Q: What does optPBE-vdW give for Mn2Pd3Ni in C2/m ([010] axis strained uniaxially by -1.6%)?
A: The average DOS within approximately ±0.2 eV of the Fermi level is 0.666 states/eV per atom, the spin polarization near the Fermi level is -33.22 % and the max. atomic spin moment ms is 3.813 μB.

Task: estimate the LDA result for BaSrMg2In6 in C222.
Answer: average DOS within approximately ±0.2 eV of the Fermi level 0.310 states/eV per atom

Task: estimate the LDA result for Ta4AlW5 in P4/mmm ((100)-plane biaxial strain: +2.4%).
Answer: average DOS within approximately ±0.2 eV of the Fermi level 0.750 states/eV per atom

Task: estimate the MVS result for Ni2Cu3 in Immm.
Answer: average DOS within approximately ±0.2 eV of the Fermi level 0.941 states/eV per atom, spin polarization near the Fermi level -68.43 % and max. atomic spin moment ms 0.612 μB

Task: estimate the HSE03 result for W2CoPtSi2 in R-3m.
Answer: average DOS within approximately ±0.2 eV of the Fermi level 0.617 states/eV per atom

Q: What does PBEsol give for La2Dy2Ge2O in I4/mmm?
A: The average DOS within approximately ±0.2 eV of the Fermi level is 2.173 states/eV per atom, the spin polarization near the Fermi level is -68.49 % and the max. atomic spin moment ms is 4.569 μB.

Task: estimate the HSE06 result for Ga2B2N3Sb in P3m1.
Answer: average DOS within approximately ±0.2 eV of the Fermi level 0.142 states/eV per atom

Q: What does OFR2 give for KPbTa2O6 in Fm-3m ([110] axis strained uniaxially by -1%)?
A: The average DOS within approximately ±0.2 eV of the Fermi level is 0.247 states/eV per atom.

Q: What does LDA give for Nb4V2Mo3 in P-3m1?
A: The average DOS within approximately ±0.2 eV of the Fermi level is 1.031 states/eV per atom.

Task: estimate the AM05 result for YPd in Cmcm (in the unit cell of YCu).
Answer: average DOS within approximately ±0.2 eV of the Fermi level 0.654 states/eV per atom and mean Fermi speed 4.860 10⁵ m/s

Q: What does SCAN give for KAgCl3 in R-3c (+1.6% biaxial strain in the (0001) plane)?
A: The average DOS within approximately ±0.2 eV of the Fermi level is 0.275 states/eV per atom.

Q: What does LDA give for phi-AgIn2 in I4/mcm (+1.5% [001] uniaxial strain, lateral dimensions fixed)?
A: The average DOS within approximately ±0.2 eV of the Fermi level is 0.378 states/eV per atom.

Task: estimate the rev-vdW-DF2 result for V2WS4Te2 in P3m1 (in the unit cell of Ta2WS4Te2).
Answer: average DOS within approximately ±0.2 eV of the Fermi level 0.608 states/eV per atom, spin polarization near the Fermi level -46.46 % and max. atomic spin moment ms 0.828 μB

Task: estimate the WC result for Cr4Al in I4/m.
Answer: average DOS within approximately ±0.2 eV of the Fermi level 0.647 states/eV per atom

Task: estimate the HSE06 result for MnRhNiAl in Pmmm (in the unit cell of MnRhNiGa).
Answer: average DOS within approximately ±0.2 eV of the Fermi level 0.221 states/eV per atom, spin polarization near the Fermi level -7.84 % and max. atomic spin moment ms 4.112 μB

Task: estimate the PBEsol result for MoCoNi2Si5 in Imm2.
Answer: average DOS within approximately ±0.2 eV of the Fermi level 0.567 states/eV per atom